Computed values

When Pd_Ti in rutile TiO2 (P4_2/mnm) (net spin 1 μB at charge -1 and 2 μB at charge -2) is calculated with HSE06 (remark: a lower electronic state was found; depends on the cell's size; the host also self-traps holes; such barriers missed their lab check, and real ones can be far lower), the Marcus activation energy for hole capture by the defect in charge state -2 is 0.18 eV. We ran DD-r²SCAN on As on O's site in monoclinic ZrO2 (P21/c) (on the O site with 3 Zr neighbours at a mean 2.09 Å, net spin 1 μB at charge 0 and 0 μB at charge -1) (remark: it has rearranged away from the named sites; one charge is never the lowest (negative U); the host also self-traps holes; such barriers missed their lab check, and real ones can be far lower) and found that its Marcus activation energy for hole capture by the defect in charge state -1 is 2.24 eV. We ran HSE06 on Bi on Si's site next to interstitial N in diamond cubic Si (Fd-3m) (net spin 1 μB at charge +1 and 0 μB at charge 0) (remark: such barriers missed their lab check, and real ones can be far lower) and found that its Marcus activation energy for hole capture by the defect in charge state 0 is 0.00 eV. We ran DD-r²SCAN on F on C's site next to a vacancy of C in 4H-SiC (P63mc) (on the quasi-cubic site of C and the quasi-cubic site of C, net spin 0 μB at charge +1 and 1 μB at charge 0, in a metastable form at charge +1) (remark: other motions may carry the capture; the carrier moves to other atoms on the way, and a lower barrier may exist; one vibration describes it poorly; such barriers missed their lab check, and real ones can be far lower) and found that its Marcus electron-capture barrier, q = +1 is 0.20 eV.